Calculated properties

| formula | case | method | remark | result |
|---|---|---|---|---|
| gaseous SiCl2(OMe) | name: dichloro(methoxo)silicon | G0W0@ωB97X-D3(BJ)//ωB97X-D3(BJ) | not checked against measurements | ionization energy of occupied level 7, counted from the highest, degenerate levels grouped 12.8 eV; ionization energy of occupied level 8, counted from the highest, degenerate levels grouped 13.1 eV; ionization energy of occupied level 9, counted from the highest, degenerate levels grouped 13.5 eV; ionization energy of occupied level 10, counted from the highest, degenerate levels grouped 14.1 eV; ionization energy of occupied level 11, counted from the highest, degenerate levels grouped 14.3 eV; ionization energy of occupied level 12, counted from the highest, degenerate levels grouped 15.6 eV |
| gaseous SeH(OSiMe3) | name: hydrido(trimethylsiloxo)selenium | G0W0@ωB97X-D3(BJ)//ωB97X-D3(BJ) | - | ionization energy of occupied level 7, counted from the highest, degenerate levels grouped 13.7 eV; ionization energy of occupied level 8, counted from the highest, degenerate levels grouped 14.2 eV; ionization energy of occupied level 9, counted from the highest, degenerate levels grouped 14.4 eV; ionization energy of occupied level 10, counted from the highest, degenerate levels grouped 14.6 eV; ionization energy of occupied level 11, counted from the highest, degenerate levels grouped 15.0 eV; ionization energy of occupied level 12, counted from the highest, degenerate levels grouped 16.5 eV |
| gaseous V(SH)4 | name: tetrakis(sulfanyl)vanadium | G0W0@ωB97X-D3(BJ)//ωB97X-D3(BJ) | not checked against measurements | ionization energy of occupied level 7, counted from the highest, degenerate levels grouped 11.0 eV; ionization energy of occupied level 8, counted from the highest, degenerate levels grouped 11.1 eV; ionization energy of occupied level 9, counted from the highest, degenerate levels grouped 11.2 eV; ionization energy of occupied level 10, counted from the highest, degenerate levels grouped 11.7 eV; ionization energy of occupied level 11, counted from the highest, degenerate levels grouped 14.2 eV; ionization energy of occupied level 12, counted from the highest, degenerate levels grouped 14.4 eV |
| gaseous BrO2 | name: bromine dioxide | G0W0@ωB97X-D3(BJ)//ωB97X-D3(BJ) | not checked against measurements | ionization energy of occupied level 7, counted from the highest, degenerate levels grouped 16.3 eV; ionization energy of occupied level 8, counted from the highest, degenerate levels grouped 16.5 eV; ionization energy of occupied level 9, counted from the highest, degenerate levels grouped 16.7 eV; ionization energy of occupied level 10, counted from the highest, degenerate levels grouped 16.8 eV; ionization energy of occupied level 11, counted from the highest, degenerate levels grouped 23.1 eV; ionization energy of occupied level 12, counted from the highest, degenerate levels grouped 24.0 eV |
| gaseous YOBr | name: bromooxoyttrium | G0W0@ωB97X-D3(BJ)//ωB97X-D3(BJ) | not checked against measurements | ionization energy of occupied level 7, counted from the highest, degenerate levels grouped 22.4 eV; ionization energy of occupied level 8, counted from the highest, degenerate levels grouped 24.2 eV; ionization energy of occupied level 9, counted from the highest, degenerate levels grouped 32.8 eV |
| gaseous SiCl2(OSiH3) | name: dichloro(siloxo)silicon | G0W0@ωB97X-D3(BJ)//ωB97X-D3(BJ) | not checked against measurements | ionization energy of occupied level 7, counted from the highest, degenerate levels grouped 13.9 eV; ionization energy of occupied level 8, counted from the highest, degenerate levels grouped 14.6 eV; ionization energy of occupied level 9, counted from the highest, degenerate levels grouped 14.9 eV; ionization energy of occupied level 10, counted from the highest, degenerate levels grouped 15.2 eV; ionization energy of occupied level 11, counted from the highest, degenerate levels grouped 15.6 eV; ionization energy of occupied level 12, counted from the highest, degenerate levels grouped 17.1 eV |
| gaseous GeCl3(dmp) | name: trichloro(3-dimethylaminopropyl)germane | G0W0@ωB97X-D3(BJ)//ωB97X-D3(BJ) | - | ionization energy of occupied level 7, counted from the highest, degenerate levels grouped 13.4 eV; ionization energy of occupied level 8, counted from the highest, degenerate levels grouped 13.6 eV; ionization energy of occupied level 9, counted from the highest, degenerate levels grouped 14.2 eV; ionization energy of occupied level 10, counted from the highest, degenerate levels grouped 14.3 eV; ionization energy of occupied level 11, counted from the highest, degenerate levels grouped 15.0 eV; ionization energy of occupied level 12, counted from the highest, degenerate levels grouped 15.5 eV |
| gaseous ZrCl3(OCH2CF3) | name: trichloro(2,2,2-trifluoroethoxo)zirconium | G0W0@ωB97X-D3(BJ)//ωB97X-D3(BJ) | not checked against measurements | ionization energy of occupied level 7, counted from the highest, degenerate levels grouped 13.3 eV; ionization energy of occupied level 8, counted from the highest, degenerate levels grouped 13.4 eV; ionization energy of occupied level 9, counted from the highest, degenerate levels grouped 15.3 eV; ionization energy of occupied level 10, counted from the highest, degenerate levels grouped 15.8 eV; ionization energy of occupied level 11, counted from the highest, degenerate levels grouped 16.1 eV; ionization energy of occupied level 12, counted from the highest, degenerate levels grouped 17.1 eV |
| gaseous GaMe(vinyl) | name: methyl(vinyl)gallium | G0W0@ωB97X-D3(BJ)//ωB97X-D3(BJ) | not checked against measurements | ionization energy of occupied level 7, counted from the highest, degenerate levels grouped 14.0 eV; ionization energy of occupied level 8, counted from the highest, degenerate levels grouped 14.2 eV; ionization energy of occupied level 9, counted from the highest, degenerate levels grouped 15.8 eV; ionization energy of occupied level 10, counted from the highest, degenerate levels grouped 18.8 eV; ionization energy of occupied level 11, counted from the highest, degenerate levels grouped 22.0 eV; ionization energy of occupied level 12, counted from the highest, degenerate levels grouped 24.1 eV |
| gaseous WCl2 | name: tungsten dichloride | G0W0@ωB97X-D3(BJ)//ωB97X-D3(BJ) | not checked against measurements; a ground state's spin is unsure | ionization energy of occupied level 7, counted from the highest, degenerate levels grouped 13.9 eV; ionization energy of occupied level 8, counted from the highest, degenerate levels grouped 14.2 eV; ionization energy of occupied level 9, counted from the highest, degenerate levels grouped 24.6 eV; ionization energy of occupied level 10, counted from the highest, degenerate levels grouped 24.9 eV |
| gaseous Pt(CO) | name: carbonylplatinum | G0W0@ωB97X-D3(BJ)//ωB97X-D3(BJ) | not checked against measurements | ionization energy of occupied level 7, counted from the highest, degenerate levels grouped 34.8 eV |
| gaseous HfCl2(NEt2) | name: dichloro(diethylamido)hafnium | G0W0@ωB97X-D3(BJ)//ωB97X-D3(BJ) | not checked against measurements | ionization energy of occupied level 7, counted from the highest, degenerate levels grouped 12.5 eV; ionization energy of occupied level 8, counted from the highest, degenerate levels grouped 12.7 eV; ionization energy of occupied level 9, counted from the highest, degenerate levels grouped 13.1 eV; ionization energy of occupied level 10, counted from the highest, degenerate levels grouped 13.1 eV; ionization energy of occupied level 11, counted from the highest, degenerate levels grouped 13.6 eV; ionization energy of occupied level 12, counted from the highest, degenerate levels grouped 14.0 eV |
| gaseous Ir(acac)(chd) | name: (acetylacetonato)(1,3-cyclohexadiene)iridium | G0W0@ωB97X-D3(BJ)//ωB97X-D3(BJ) | not checked against measurements | ionization energy of occupied level 7, counted from the highest, degenerate levels grouped 11.4 eV; ionization energy of occupied level 8, counted from the highest, degenerate levels grouped 12.0 eV; ionization energy of occupied level 9, counted from the highest, degenerate levels grouped 12.5 eV; ionization energy of occupied level 10, counted from the highest, degenerate levels grouped 12.5 eV; ionization energy of occupied level 11, counted from the highest, degenerate levels grouped 13.1 eV; ionization energy of occupied level 12, counted from the highest, degenerate levels grouped 13.7 eV |
| gaseous HfHF2 | name: difluorohydridohafnium | G0W0@ωB97X-D3(BJ)//ωB97X-D3(BJ) | not checked against measurements | ionization energy of occupied level 7, counted from the highest, degenerate levels grouped 35.5 eV; ionization energy of occupied level 8, counted from the highest, degenerate levels grouped 36.2 eV |
| gaseous ZrF4(NCMe) | name: (acetonitrile)tetrafluorozirconium | G0W0@ωB97X-D3(BJ)//ωB97X-D3(BJ) | not checked against measurements | ionization energy of occupied level 7, counted from the highest, degenerate levels grouped 16.5 eV; ionization energy of occupied level 8, counted from the highest, degenerate levels grouped 17.4 eV; ionization energy of occupied level 9, counted from the highest, degenerate levels grouped 18.9 eV; ionization energy of occupied level 10, counted from the highest, degenerate levels grouped 26.4 eV; ionization energy of occupied level 11, counted from the highest, degenerate levels grouped 30.3 eV; ionization energy of occupied level 12, counted from the highest, degenerate levels grouped 34.2 eV |
| gaseous iPr-amd | name: the neutral radical of the N,N'-diisopropylacetamidinato ligand | G0W0@ωB97X-D3(BJ)//ωB97X-D3(BJ) | not checked against measurements | ionization energy of occupied level 7, counted from the highest, degenerate levels grouped 12.1 eV; ionization energy of occupied level 8, counted from the highest, degenerate levels grouped 12.4 eV; ionization energy of occupied level 9, counted from the highest, degenerate levels grouped 12.6 eV; ionization energy of occupied level 10, counted from the highest, degenerate levels grouped 13.0 eV; ionization energy of occupied level 11, counted from the highest, degenerate levels grouped 13.6 eV; ionization energy of occupied level 12, counted from the highest, degenerate levels grouped 14.0 eV |
| gaseous PFCl2 | name: dichlorofluorophosphine | G0W0@ωB97X-D3(BJ)//ωB97X-D3(BJ) | - | ionization energy of occupied level 7, counted from the highest, degenerate levels grouped 17.3 eV; ionization energy of occupied level 8, counted from the highest, degenerate levels grouped 17.5 eV |
| gaseous AuMe(CO) | name: carbonyl(methyl)gold | G0W0@ωB97X-D3(BJ)//ωB97X-D3(BJ) | not checked against measurements | ionization energy of occupied level 7, counted from the highest, degenerate levels grouped 21.4 eV; ionization energy of occupied level 8, counted from the highest, degenerate levels grouped 36.6 eV |
| gaseous SiMe2(OiPr) | name: isopropoxodimethylsilicon | G0W0@ωB97X-D3(BJ)//ωB97X-D3(BJ) | not checked against measurements | ionization energy of occupied level 7, counted from the highest, degenerate levels grouped 13.0 eV; ionization energy of occupied level 8, counted from the highest, degenerate levels grouped 13.3 eV; ionization energy of occupied level 9, counted from the highest, degenerate levels grouped 13.9 eV; ionization energy of occupied level 10, counted from the highest, degenerate levels grouped 14.3 eV; ionization energy of occupied level 11, counted from the highest, degenerate levels grouped 14.5 eV; ionization energy of occupied level 12, counted from the highest, degenerate levels grouped 14.9 eV |
| gaseous SO2 | name: sulfur dioxide | G0W0@ωB97X-D3(BJ)//ωB97X-D3(BJ) | not checked against measurements | ionization energy of occupied level 7, counted from the highest, degenerate levels grouped 20.9 eV; ionization energy of occupied level 8, counted from the highest, degenerate levels grouped 32.4 eV; ionization energy of occupied level 9, counted from the highest, degenerate levels grouped 35.1 eV |
| gaseous Ru(C2Me2)(CO)3 | name: (2-butyne)tricarbonylruthenium | G0W0@ωB97X-D3(BJ)//ωB97X-D3(BJ) | not checked against measurements | ionization energy of occupied level 7, counted from the highest, degenerate levels grouped 14.8 eV; ionization energy of occupied level 8, counted from the highest, degenerate levels grouped 14.9 eV; ionization energy of occupied level 9, counted from the highest, degenerate levels grouped 14.9 eV; ionization energy of occupied level 10, counted from the highest, degenerate levels grouped 15.4 eV; ionization energy of occupied level 11, counted from the highest, degenerate levels grouped 15.7 eV; ionization energy of occupied level 12, counted from the highest, degenerate levels grouped 15.9 eV |
| gaseous TaI5 | name: tantalum pentaiodide | G0W0@ωB97X-D3(BJ)//ωB97X-D3(BJ) | not checked against measurements | ionization energy of occupied level 7, counted from the highest, degenerate levels grouped 11.7 eV; ionization energy of occupied level 8, counted from the highest, degenerate levels grouped 11.8 eV; ionization energy of occupied level 9, counted from the highest, degenerate levels grouped 13.0 eV; ionization energy of occupied level 10, counted from the highest, degenerate levels grouped 20.9 eV; ionization energy of occupied level 11, counted from the highest, degenerate levels grouped 21.7 eV |
| gaseous Ta(NH2)2 | name: diamidotantalum | G0W0@ωB97X-D3(BJ)//ωB97X-D3(BJ) | not checked against measurements | ionization energy of occupied level 7, counted from the highest, degenerate levels grouped 14.2 eV; ionization energy of occupied level 8, counted from the highest, degenerate levels grouped 16.7 eV; ionization energy of occupied level 9, counted from the highest, degenerate levels grouped 26.1 eV |
| gaseous SeOBr2 | name: dibromooxoselenium | G0W0@ωB97X-D3(BJ)//ωB97X-D3(BJ) | - | ionization energy of occupied level 7, counted from the highest, degenerate levels grouped 14.6 eV; ionization energy of occupied level 8, counted from the highest, degenerate levels grouped 15.1 eV; ionization energy of occupied level 9, counted from the highest, degenerate levels grouped 15.2 eV |
| gaseous TiF2(NMe2) | name: (dimethylamido)difluorotitanium | G0W0@ωB97X-D3(BJ)//ωB97X-D3(BJ) | not checked against measurements | ionization energy of occupied level 7, counted from the highest, degenerate levels grouped 14.6 eV; ionization energy of occupied level 8, counted from the highest, degenerate levels grouped 15.3 eV; ionization energy of occupied level 9, counted from the highest, degenerate levels grouped 15.7 eV; ionization energy of occupied level 10, counted from the highest, degenerate levels grouped 16.0 eV; ionization energy of occupied level 11, counted from the highest, degenerate levels grouped 16.4 eV; ionization energy of occupied level 12, counted from the highest, degenerate levels grouped 20.5 eV |
| gaseous NEtMe | name: ethylmethylaminyl radical | G0W0@ωB97X-D3(BJ)//ωB97X-D3(BJ) | not checked against measurements | ionization energy of occupied level 7, counted from the highest, degenerate levels grouped 14.9 eV; ionization energy of occupied level 8, counted from the highest, degenerate levels grouped 15.4 eV; ionization energy of occupied level 9, counted from the highest, degenerate levels grouped 15.8 eV; ionization energy of occupied level 10, counted from the highest, degenerate levels grouped 16.0 eV; ionization energy of occupied level 11, counted from the highest, degenerate levels grouped 16.6 eV; ionization energy of occupied level 12, counted from the highest, degenerate levels grouped 19.2 eV |
| gaseous AsOBr2 | name: dibromooxoarsenic | G0W0@ωB97X-D3(BJ)//ωB97X-D3(BJ) | not checked against measurements | ionization energy of occupied level 7, counted from the highest, degenerate levels grouped 11.9 eV; ionization energy of occupied level 8, counted from the highest, degenerate levels grouped 12.0 eV; ionization energy of occupied level 9, counted from the highest, degenerate levels grouped 12.2 eV; ionization energy of occupied level 10, counted from the highest, degenerate levels grouped 13.1 eV; ionization energy of occupied level 11, counted from the highest, degenerate levels grouped 13.8 eV; ionization energy of occupied level 12, counted from the highest, degenerate levels grouped 14.2 eV |
| gaseous RhCp(vtms)(CO) | name: carbonyl(cyclopentadienyl)(vinyltrimethylsilane)rhodium | G0W0@ωB97X-D3(BJ)//ωB97X-D3(BJ) | not checked against measurements | ionization energy of occupied level 7, counted from the highest, degenerate levels grouped 10.4 eV; ionization energy of occupied level 8, counted from the highest, degenerate levels grouped 10.8 eV; ionization energy of occupied level 9, counted from the highest, degenerate levels grouped 10.8 eV; ionization energy of occupied level 10, counted from the highest, degenerate levels grouped 11.1 eV; ionization energy of occupied level 11, counted from the highest, degenerate levels grouped 13.4 eV; ionization energy of occupied level 12, counted from the highest, degenerate levels grouped 13.5 eV |
| gaseous Re(OH)2 | name: dihydroxorhenium | G0W0@ωB97X-D3(BJ)//ωB97X-D3(BJ) | not checked against measurements; a ground state's spin is unsure | ionization energy of occupied level 7, counted from the highest, degenerate levels grouped 13.3 eV; ionization energy of occupied level 8, counted from the highest, degenerate levels grouped 13.5 eV; ionization energy of occupied level 9, counted from the highest, degenerate levels grouped 14.3 eV; ionization energy of occupied level 10, counted from the highest, degenerate levels grouped 16.6 eV; ionization energy of occupied level 11, counted from the highest, degenerate levels grouped 18.3 eV; ionization energy of occupied level 12, counted from the highest, degenerate levels grouped 30.7 eV |
| gaseous B(CH2tBu)Cl2 | name: dichloro(neopentyl)borane | G0W0@ωB97X-D3(BJ)//ωB97X-D3(BJ) | - | ionization energy of occupied level 7, counted from the highest, degenerate levels grouped 13.3 eV; ionization energy of occupied level 8, counted from the highest, degenerate levels grouped 14.0 eV; ionization energy of occupied level 9, counted from the highest, degenerate levels grouped 14.4 eV; ionization energy of occupied level 10, counted from the highest, degenerate levels grouped 14.9 eV; ionization energy of occupied level 11, counted from the highest, degenerate levels grouped 15.4 eV; ionization energy of occupied level 12, counted from the highest, degenerate levels grouped 15.9 eV |
| gaseous RuCpH(CO)2 | name: dicarbonyl(cyclopentadienyl)hydridoruthenium | G0W0@ωB97X-D3(BJ)//ωB97X-D3(BJ) | not checked against measurements | ionization energy of occupied level 7, counted from the highest, degenerate levels grouped 13.7 eV; ionization energy of occupied level 8, counted from the highest, degenerate levels grouped 14.2 eV; ionization energy of occupied level 9, counted from the highest, degenerate levels grouped 14.6 eV; ionization energy of occupied level 10, counted from the highest, degenerate levels grouped 15.2 eV; ionization energy of occupied level 11, counted from the highest, degenerate levels grouped 15.5 eV; ionization energy of occupied level 12, counted from the highest, degenerate levels grouped 15.5 eV |
| gaseous As(SH)2 | name: bis(sulfanyl)arsenic | G0W0@ωB97X-D3(BJ)//ωB97X-D3(BJ) | not checked against measurements | ionization energy of occupied level 7, counted from the highest, degenerate levels grouped 11.4 eV; ionization energy of occupied level 8, counted from the highest, degenerate levels grouped 12.3 eV; ionization energy of occupied level 9, counted from the highest, degenerate levels grouped 13.8 eV; ionization energy of occupied level 10, counted from the highest, degenerate levels grouped 14.7 eV; ionization energy of occupied level 11, counted from the highest, degenerate levels grouped 17.9 eV; ionization energy of occupied level 12, counted from the highest, degenerate levels grouped 18.6 eV |